{"formula": "hexagonal barium zirconium selenide", "xc": "r²SCAN+rVV10", "remark": "has imaginary modes", "minimum phonon frequency (negative if imaginary) [cm⁻¹]": -41}
{"formula": "BaSiTeO₆", "sg": "P3̄1c", "case": "T = 300 K", "xc": "r²SCAN", "κ-weighted median phonon group velocity for transport along the most conductive direction [km/s]": 2.2, "median relaxation time of heat-carrying phonons along the highest-κ direction [ps]": 11}
{"formula": "niobium dioxide", "sg": "P2₁/c", "case": "holes", "xc": "r²SCAN with spin–orbit coupling", "remark": "The undoped crystal's own electrons and holes change the coefficient by 10 μV/K or more up to 10¹⁹ per cm³ at 600 K and up to 10²⁰ at 900 K, and the second set's often at heavier doping and lower temperature too. Those values, of which some even have their sign reversed, hang on the gap, and on giving electrons and holes the same relaxation time. r2SCAN usually makes a gap too narrow. HSE06 gives these bands a gap of 1.16 eV", "Seebeck coefficient α for a doping density of 1e+18/cm³ at 600 K [μV/K]": -257, "Seebeck coefficient α for a doping density of 1e+19/cm³ at 600 K [μV/K]": 108, "Seebeck coefficient α for a doping density of 1e+20/cm³ at 600 K [μV/K]": 335, "Seebeck coefficient α for a doping density of 1e+21/cm³ at 600 K [μV/K]": 169}
{"formula": "monoclinic Cu₂SiS₃", "xc": "HSE06", "high-frequency dielectric constant": 6.69, "refractive index n": 2.59, "birefringence": 0.042, "reflectance R (hν < Eg)": 0.196, "electronic polarizability volume [Å³ per formula unit]": 16.3}
{"formula": "CuPt-ordered InAs₀.₅P₀.₅", "sg": "R3m", "xc": "r²SCAN+rVV10", "vibrational Helmholtz energy A_vib at 50 K [meV/atom]": 32, "vibrational Helmholtz energy A_vib at 100 K [meV/atom]": 27, "vibrational Helmholtz energy A_vib at 200 K [meV/atom]": 6, "vibrational Helmholtz energy A_vib at 298 K [meV/atom]": -25, "vibrational Helmholtz energy A_vib at 600 K [meV/atom]": -164, "vibrational Helmholtz energy A_vib at 1000 K [meV/atom]": -407}
{"formula": "silicon diselenide", "sg": "P2₁/c", "xc": "r²SCAN+rVV10 and r²SCAN", "frequency ω of the strongest infrared-active mode [cm⁻¹]": 380, "intensity of the strongest IR band [km/mol]": 354, "total integrated IR intensity [km/mol]": 795, "largest ωLO among the polar modes [cm⁻¹]": 486}
{"formula": "BaRuIrO₆", "sg": "P312", "case": "T = 600 K", "xc": "r²SCAN", "median vg (heat carriers, lowest-κ direction) [km/s]": 1.4, "median lifetime of heat-carrying phonons along the direction of lowest thermal conductivity [ps]": 5.2}
{"formula": "SrSbF5", "sg": "Pbcm", "xc": "r²SCAN", "one-dimensional rms displacement of Sr atoms at 298 K [Å]": 0.101, "one-dimensional rms displacement of Sb atoms at 298 K [Å]": 0.104, "one-dimensional rms displacement of F atoms at 298 K [Å]": 0.146}